{"compound": "monoclinic ordered CsSn0.5Ge0.5Cl3", "space_group": "Pm, no. 6", "method": "SevenNet-0 (machine-learned potential)", "mean atomic volume [Å3/atom]": 38.5}
{"compound": "Cd8S3Se5", "space_group": "C2/m", "method": "PW91", "mean atomic volume [Å3/atom]": 22.6}